Calculated properties

- HCl/m-HfO2(-111) at a coverage of 5.3 HCl per nm², starting from the clean surface, surface area of 1.31 nm² per cell: HSE06//r2SCAN+rVV10 (remark: a rebuilt layer, which a real surface needn't reach) change in the vacuum level from the unmodified surface, with potentials aligned deep in the slab 0.71 eV